formula	space group	case	functional	remark	result
Nb4B3C2	Cmcm	-	r2SCAN	-	mean on site force constant (Nb) 288 N/m; mean on site force constant (B) 236 N/m; mean on site force constant (C) 246 N/m
CuInTeS	Cc	-	r²SCAN + SOC	The undoped crystal's own electrons and holes change the coefficient by 10 μV/K or more up to 10¹⁸ per cm³ at 600 K and up to 10¹⁹ at 900 K, and the second set's often at heavier doping and lower temperature too. Those values, of which some even have their sign reversed, hang on the gap, and on giving electrons and holes the same relaxation time. r2SCAN usually makes a gap too narrow. HSE06 gives these bands a gap of 1.00 eV	undoped conductivity over relaxation time (best conducting, 300 K) 0.00038 ×10¹⁸ per Ω m s; undoped conductivity over relaxation time (best conducting, 600 K) 0.069 ×10¹⁸ per Ω m s; undoped conductivity over relaxation time (best conducting, 900 K) 0.49 ×10¹⁸ per Ω m s; undoped conductivity over relaxation time (second, 300 K) 0.00031 ×10¹⁸ per Ω m s; undoped conductivity over relaxation time (second, 600 K) 0.058 ×10¹⁸ per Ω m s; undoped conductivity over relaxation time (second, 900 K) 0.42 ×10¹⁸ per Ω m s
BaAl4O7	Pnma	electrons	r²SCAN + SOC	-	Seebeck coefficient at 600 K (doping 1e+18 per cm³) -474 μV/K; Seebeck coefficient at 600 K (doping 1e+19 per cm³) -279 μV/K; Seebeck coefficient at 600 K (doping 1e+20 per cm³) -113 μV/K
IrZr	Cmcm	-	r2SCAN	-	rms displacement along one axis at 0 K (Zr) 0.035 Å; rms displacement along one axis at 0 K (Ir) 0.031 Å
SnGe3O8	Immm	hole carriers	r²SCAN + SOC	-	Seebeck coefficient at 900 K (doping 1e+18 per cm³) 692 μV/K; Seebeck coefficient at 900 K (doping 1e+19 per cm³) 494 μV/K; Seebeck coefficient at 900 K (doping 1e+20 per cm³) 300 μV/K; Seebeck coefficient at 900 K (doping 1e+21 per cm³) 131 μV/K
EuCsBr3	Pnma	-	r²SCAN+rVV10	-	isochoric specific heat at 298 K 0.234 J/(g K)
AgFe(CO3)2	R-3	at 300 K	r²SCAN+U	-	frequency below which heat is carried in 100 nm grains (50%) 70 cm-1; frequency below which heat is carried in 100 nm grains (90%) 205 cm-1
GaAuSe2	P4_2/m	hole carriers	HSE06 + SOC	-	Seebeck coefficient at 900 K (doping 1e+18 per cm³) 667 μV/K; Seebeck coefficient at 900 K (doping 1e+19 per cm³) 469 μV/K; Seebeck coefficient at 900 K (doping 1e+20 per cm³) 275 μV/K; Seebeck coefficient at 900 K (doping 1e+21 per cm³) 109 μV/K
RbHTeOF4	C2/c	-	r2SCAN	-	powder d 0.00 pm/V; largest d with pump and harmonic polarised alike 0.00 pm/V
zircon-type VPrO4	-	temp. 600 K	r2SCAN	-	lattice thermal conductivity (a) 4.1 W/(m K); lattice thermal conductivity (b) 4.1 W/(m K); lattice thermal conductivity (c) 5.5 W/(m K)
Ga3AgAs2Se2	P-4m2	temp. 300 K	r2SCAN	-	lattice thermal conductivity 2.3 W/(m K); isotopically pure lattice thermal conductivity 2.3 W/(m K); lattice thermal conductivity in 100 nm grains 1.8 W/(m K); lattice thermal diffusivity 1.4 mm²/s; isochoric heat capacity 1.64 MJ/(m³ K); heat capacity weighted anharmonic linewidth percent of frequency 2.9
BeGeN2	Pna2_1	temp. 300 K	r2SCAN	-	median free path (heat carriers) 290 nm; median speed (heat carriers) 4.9 km/s; median lifetime (heat carriers) 55 ps